BiSbSSeTe (Pm) was studied in r²SCAN-L (remark: doubtful: it includes the strain energy of another functional's geometry), where its energy of mixing ΔE_mix (reference states: Sb2SSeTe and Bi2SSeTe, both in space group P21/m) equals 4.124 meV/atom.